Simulation summary

crystal & system & functional & remark & log10 of the site-normalized net reaction rate in s⁻¹ at 150 °C, with competing channels neglected & log10 of the site-normalized net reaction rate in s⁻¹ at 250 °C, with competing channels neglected & log10 of the site-normalized net reaction rate in s⁻¹ at 350 °C, with competing channels neglected \\
\hline
methylated amorphous SiO2 (a model of SiOCH), with 2.8 Si-CH3 and 1.4 OH per nm² & reaction O-H* + Ru(tmm)(CO)3 → O-Ru(CO)3(tmm·H)* (Ru(tmm)(CO)3 = tricarbonyl(trimethylenemethane)ruthenium) at a full inhibitor layer of butyl(dimethylamino)dimethylsilane (bound by SiMe2(nBu)(NMe2) + H* → SiC6H15* + C2H7N; 0.7 per nm²), 1.45 nm² cell, gas at 10 Pa & transition-state theory on ωB97M-V//r²SCAN+rVV10 & not checked against measurements; a higher saddle may lie on the way; an unconfirmed saddle; one patch of a glass that a learned potential made; the product can fall back, so it assumes a further step that takes 1 s; the slab may have a lower form; with estimated vibrations & -14.6 & -14.2 & -14.1 \\